tetragonal Ni2AuZn(100) surface [I-4m2], 7.5-Å-thick slab; BLYP; calculated band gap 0.0 eV
orthorhombic Ba3Os2RuRh3P6 [F222]; r2SCAN; calculated band gap 0.0 eV
hexagonal MnPt3(0001) surface [P63/mmc], 4.5-Å-thick slab; HSE06; calculated band gap 0.0 eV
monoclinic Ti2Pt2S5O3 [Cm]; mBEEF; calculated band gap 0.0 eV
monoclinic Mn2Ni4Zn3(001) surface [C2/m], 7.4-Å-thick slab; HSE06; calculated band gap 0.0 eV
tetragonal Sc2HfIn3(110) surface [P4/mmm], 6.7-Å-thick slab; PBEsol; calculated band gap 0.0 eV
orthorhombic Cr2Pd6Ni [Fmmm]; HSE06 (remark: not the ground state); calculated band gap 0.0 eV
orthorhombic Ca3FeN3(001) surface [Cmcm], 5.0-Å-thick slab; r2SCAN; calculated band gap 0.0 eV
monoclinic MnFeSi2(100) surface [P21], 8.9-Å-thick slab; HSE06; calculated band gap 0.0 eV
BaSrO2 [Cmmm]; GW (G0W0@HSE06); calculated band gap 3.7 eV
orthorhombic TiSi3O8 [Immm]; r2SCAN; calculated band gap 2.3 eV
hexagonal TaCo3(0001) surface [P63/mmc], 10.3-Å-thick slab; HSE03; calculated band gap 0.0 eV